Fe3Rh2PtNi2 (Cm, No. 8) by DFT-r2SCAN → density of states N(E) averaged over approximately EF ± 0.2 eV 0.794 states/eV per atom, spin polarisation of the electronic states near the Fermi level -58.11 %, highest spin magnetic moment among all atomic sites 3.232 μ_B
Sr6ZnAl (Cmmm) by DFT (LDA) → density of states N(E) averaged over approximately EF ± 0.2 eV 0.732 states/eV per atom